Computed values

Task: estimate the PBEsol on HSE06 geometries result for the Cᵢ–Cᵢ complex in elemental silicon (Si) (charge -1, spin 1/2, about Cs symmetry, nucleus: Si with 4 Si at 2.32 to 2.36 Å, 3.14 Å from the atom with the most spin, mean of 2 alike) (remark: the isotropic part lacks core polarization).
Answer: isotropic part of the ²⁹Si hyperfine tensor -20.5 MHz and ²⁹Si anisotropic HFCC A_aniso (A∥ = A_iso + 2A_aniso) -3.45 MHz

Task: estimate the HSE06 result for the Oᵢ–Cᵢ complex in 4H-carborundum (space group P6₃mc, #186) (4H polytype, charge -1, spin 1/2, about Cs symmetry, nucleus: Si with 4 C at 1.83 to 1.89 Å, 2.61 Å from the atom with the most spin, mean of 2 alike) (remark: the isotropic part lacks core polarization).
Answer: isotropic part of the ²⁹Si hyperfine tensor -103 MHz and ²⁹Si anisotropic HFCC A_aniso (A∥ = A_iso + 2A_aniso) -7.61 MHz

Q: What does DD-PBE0 on HSE06 geometries give for the V_N–C_Si complex in β-trisilicon tetranitride (space group P6₃/m, #176) (charge -2, spin 1/2, on the N site with 3 Si at a mean 1.74 Å, about C1 symmetry, nucleus: Si with 3 N at 1.80 to 2.03 Å and 1 C at 1.97 Å, 1.97 Å from the atom with the most spin) (remark: the isotropic part lacks core polarization)?
A: The isotropic part of the ²⁹Si hyperfine tensor is -29.0 MHz and the ²⁹Si anisotropic HFCC A_aniso (A∥ = A_iso + 2A_aniso) is 1.75 MHz.